crystal  space group  functional  bulk modulus K [GPa]
SnCoIrMn  F-43m  MACE-MPA-0 (machine-learned potential)  188